Simulation summary

compound  space group  case  theory  remark  result
Mo2C  Pbcn  Cd migration by the interstitial mechanism, axes a < c < b  RPBE on r2SCAN geometries  not checked against measurements  E_m along [001] 0.54 eV; activation energy for migration in three dimensions 1.70 eV; transition-state solution energy of Cd, highest saddle, vs. elemental bulk Cd 8.22 eV
α-quartz germanium(IV) oxide  P3_121  interstitial zirconium diffusion, path: the lowest for long-range travel along one line, charge +2  DFT (PBEsol)  not checked against measurements  migration barrier 1.88 eV; activation volume for migration (positive when the barrier increases with pressure) -2.6 Å3; ∂E_m/∂ε_biax in the (001) plane, tensile strain positive 59 meV/%; (∂E_m/∂ε)_min over orientations, uniaxial stress along [100], tension positive -15 meV/%; maximum strain derivative of the migration barrier over orientations, uniaxial stress along [100] (tensile strain positive) 52 meV/%
cubic tungsten mononitride (WN)  Pm-3m  interstitial beryllium diffusion  RPBE on r2SCAN geometries  not checked against measurements  activation energy for migration in three dimensions 5.65 eV; transition-state solution energy of Be, highest saddle, vs. elemental bulk Be 4.91 eV
hexagonal tantalum diboride (TaB2)  P6/mmm  interstitial cadmium diffusion  RPBE on r2SCAN geometries  not checked against measurements  activation energy for migration within the (001) plane 2.58 eV; upper bound on the migration barrier for three-dimensional diffusion 4.68 eV; transition-state solution energy of Cd, highest saddle, vs. elemental bulk Cd 13.68 eV; relative energy of the true interstitial configuration, referenced to the most stable configuration with the atom on a host site 2.18 eV; interstitial migration energy E_m along a path that never takes a substitutional site 2.54 eV
trigonal divanadium nitride (V2N)  P-31m  interstitial magnesium diffusion  r2SCAN meta-GGA  not checked against measurements  activation energy for migration in three dimensions 1.12 eV; transition-state solution energy of Mg, highest saddle, vs. elemental bulk Mg 7.83 eV; relative energy of the true interstitial configuration, referenced to the most stable configuration with the atom on a host site 0.33 eV; interstitial migration energy E_m along a path that never takes a substitutional site 0.79 eV
zinc-blende indium monophosphide  -  interstitial sulfur diffusion, path: the lowest for long-range travel, charge 0  HSE06 hybrid DFT  -  migration barrier 0.97 eV
diffusion of the interstitial B along the Σ3 (111)[1-10] symmetric tilt grain boundary in CsCl-type RuAl  -  -  DFT (PBEsol)  not checked against measurements; some host atoms leave their sites in the lowest form  activation energy for migration along [1-10] 0.96 eV; activation energy for migration along [11-2] 0.96 eV; migration barrier along the easiest direction, referenced to bulk -0.41 eV; migration barrier in the easiest direction minus the bulk's, plus the segregation energy -0.66 eV
diffusion of the Al vacancy along the coincidence interface of NiAl(110) with N-terminated wurtzite AlN(000-1)  -  8:11 coincidence cell, rotation angle 12.4°, AlN strained by 3.7% and -2.7%  DFT (PBEsol)  the same calculation in r2SCAN missed its lab check; an idealized interface  activation energy for migration along [001] 2.53 eV; activation energy for migration along [1-10] 2.72 eV; migration barrier along the easiest direction, referenced to bulk 0.62 eV; migration barrier in the easiest direction minus the bulk's, plus the segregation energy -0.78 eV